Simulation summary

Formula	Symmetry	System	Functional	Remark	Result
alpha-Al2O3	-	substitutional iron on the aluminum site (Fe_Al), charge state +2, 3 unpaired electrons	HSE06 (partly with r²SCAN force constants) + T-matrix	not checked against measurements; the defect's scattering is probably a little low; a charged defect's resonance can depend on the cell's size; leaves out scattering by the defect's spin or reorientation	f_res,min from the phonon scattering phase shifts, sharp or broad resonance 10 THz
amorphous SiO2 with 4.1 OH/nm²	-	band of the Si-O stretch of OH bonded to Si (mixed with the motion of the slab's own bonds; bend of OH bonded to Si; 5 modes per cell) at the reacting site before the step O-H* + HfCl4 → O-HfCl3* + HCl, A_cell = 1.5 nm²	DFT (PBEsol)	not checked against measurements; one small patch, and a learned potential made the glass	infrared intensity per cell for polarization perpendicular to the surface 210 km/mol
amorphous multicomponent oxide with In, Ga and Zn cations in a mole ratio of 2:1:1	-	mean spectrum of 8 random O atoms, melt-quench model no. 6, without defects, 1 eV smearing, energy calibration from the experimental ZnO peak position	r²SCAN with a full core hole	such values missed their lab check; a learned potential made the glass	leading-edge position of the O K-edge XAS at σ_abs = 0.25 Mb 531.87 eV; O K-edge XAS intensity-weighted average energy (IWAE, 528–548 eV) 538.49 eV; position of the 1st of 2 absorption peaks at the O K edge 534.2 eV; E_peak (O K-edge XAS, 2nd of 2 peaks) 537.7 eV
reaction in which two HF molecules split the Si–C bond of Si(OSiH3)2(OH)–CH3 (a cluster model of a low-dielectric-constant organosilicate) in water	-	3 more waters included explicitly, 1 mol dm⁻³ etchant with its components already associated, proceeds associatively	ωB97M-V/SMD//B3LYP-D4	this method missed its lab check	gas-phase ΔEel part of the activation Gibbs energy at 25 °C 99.1 kJ mol⁻¹; continuum solvation correction ΔΔG_solv to the free-energy barrier at 25 °C 0.1 kJ mol⁻¹; ZPE correction to the activation free energy at 25 °C 10.7 kJ mol⁻¹; thermal enthalpy contribution to ΔG‡ at 25 °C -6.0 kJ mol⁻¹; −TΔ‡S (25 °C) 71.3 kJ mol⁻¹
reaction Sc(Me-amd)Cp2* → ScCp2* + Me-amd* on Al/Sc-terminated Al3Sc(111) precovered with 2.0 (Cp) per nm²	-	2.03 nm² cell, Me-amd: N,N'-dimethylacetamidinate	optB88-vdW//rev-vdW-DF2	the same calculation in rev-vdW-DF2 missed its lab check on clean surfaces' barriers; the barrier may be too high, as the path starts above the reactants' lowest state; the layer rearranges into a higher form than its reference, and a lower one may exist; DFT didn't follow the whole path; the clean surface's value is doubtful; it binds differently on the clean surface	transition-state energy relative to that on the clean surface, both referenced to the gas phase 2.39 eV
monoclinic HfO2	-	lithium–strontium complex (Li_i–Sr_Hf), spin magnetic moments of 0 and 1 μB in charge states +1 and 0, respectively	DD-r²SCAN	one charge is never the lowest (negative U); the host also self-traps holes; such values missed their lab check	vertical optical ionization energy, hole to the valence band, initial charge state +1 6.08 eV
the gas-phase oxidative addition Ir(EtCp)(CO) + CH3OH → IrH(CH3O)(EtCp)(CO)	-	-	ωB97M-V//ωB97X-D3(BJ)	this method missed its lab check on activation energies; strong spin-orbit coupling is left out	H(TS) − H(separated reactants) at 298 K on the singlet (S = 0) surface -39.5 kJ mol⁻¹
clean GaN(10-10) slab	-	C atom (bonded to H and 2 C; C-C 1.38 to 1.43 Å) of intact adsorbed Pt(MeCp)Me3, areal coverage of 1.01 per square nanometer	r²SCAN+rVV10	partly dissociated, with a bond stretched by over 18%; at best metastable, as a reacted form is lower	C–H bond length 1.08 angstrom; vertical offset Δz from the highest non-H atom of the pre-adsorption surface 3.0 angstrom
the reaction Ti(CH3)Cp2* → TiCp2* + CH3* on Si/Ti-terminated C54-TiSi2(131) (axes a < b < c)	-	-	harmonic transition-state theory on optB88-vdW//rev-vdW-DF2	the same calculation in rev-vdW-DF2 missed its lab check on barriers; an adsorbate's ring lies on the surface, and has nearly left its metal	log10(k1/s⁻¹), forward step, T = 200 °C 6.9; log10(k1/s⁻¹), forward step, T = 300 °C 8.0; log10(k1/s⁻¹), forward step, T = 400 °C 8.8; log10 kb (s⁻¹ per site, unit coverages) at 300 °C 2.3
Ni3Si (nickel silicide)	Pm-3m	phosphorus interstitial defect (P_i), 1 bar P2 atmosphere, in the absence of compound formation	RPBE on rescaled r²SCAN geometries	not checked against measurements; the small cell strains the interstitial, raising its energy	log₁₀ solubility of P (P/host atomic ratio) at 100 °C -29.1; log₁₀ solubility of P (P/host atomic ratio) at 400 °C -18.0; log₁₀ solubility of P (P/host atomic ratio) at 800 °C -12.8
orthorhombic PbZrO3	-	substitutional rhenium on the lead site (Re_Pb), Wyckoff 4h site, 8 O neighbours at 2.73 Å on average, chemical potentials of the pure elements	rev-vdW-DF2 with HSE06 band edges	not checked against measurements	E_form (EF at midgap) 2.70 eV; lowest-formation-energy charge state at midgap 3 e
β-Si3N4	P63/m	vacancy–oxygen complex (V_N–O_N), first N site 3-coordinate by Si, mean 1.73 Å, second N site 3-coordinate by Si, mean 1.74 Å, spin-only moments 1 μB (charge +1) and 0 μB (charge 0)	HSE06 hybrid DFT	one charge is never the lowest (negative U)	E(0/+) - E_VBM 1.70 eV; E_CBM - E(0/+) 4.07 eV